Calculated properties

trigonal ordered CdS0.5Te0.5 (P3m1), biaxial ε_∥ = +2%, (0001) plane
functional: PBEsol
energy relative to the unstrained cell: 5.484 meV/atom
mean in-plane stress, positive in tension: 1.488 GPa